According to DFT (PBEsol), chalcopyrite AgAlS2 (space group I-42d) has a maximum zone-centre vibrational frequency of the computational cell of 434.8 cm⁻¹.

At the r2SCAN meta-GGA level, CuAu-ordered Ga$_{0.5}$Al$_{0.5}$N (remark: without LO-TO splitting) shows a highest phonon wavenumber at q = 0 (without LO–TO splitting) of 709 cm⁻¹.